DFT results

crystal  space group  system  method  result
V4Mo3Co  P4/mmm  Ta substituting for Mo (8-fold site), 1 in 12  r²SCAN+rVV10  density of states within about 0.4 eV of the Fermi level 0.828 states/eV per atom; spin polarisation near the Fermi level 19.83 %; net spin moment of the cell 5.385 μB; largest spin moment on one atom 1.517 μB
Zr4CN3(110) surface  P4/mmm, tetragonal  9.2 Å thick  HSE06  theoretical band gap 0.00 eV